Computed values

monoclinic HfO₂, point defect Cu_Hf, spin-polarized, total moment 2 μB at charge state -1 and 1 μB at charge state -2, not the lowest-energy structure but a metastable one at charge state -1 by r²SCAN (remark: one vibration describes it poorly; from an extrapolated curve; such barriers missed their lab check, and real ones can be far lower) -> Marcus barrier height for electron trapping at the defect with charge -1 0.86 eV
Si-I, point defect Asᵢ, M_tot = 0 μ_B at q = +1, M_tot = 1 μ_B at q = 0 by HSE06 (remark: the carrier moves to other atoms on the way, and a lower barrier may exist; one vibration describes it poorly; such barriers missed their lab check, and real ones can be far lower) -> Marcus barrier height for electron trapping at the defect with charge +1 0.16 eV